Simulation summary

formula  case  theory  remark  lowest principal static permittivity  middle principal static permittivity  highest principal static permittivity
r-TiO₂ (rutile phase)  (101)-oriented film fully strained on RhO₂, P21/c symmetry, axes of the ideal rutile cell, monodomain at 0 K and fixed strain  GGA-PBEsol  the same calculation in r2SCAN+rVV10 missed its lab check; functionals disagree over twofold along one direction; undoped rutile TiO2 comes out much too soft  191  262  620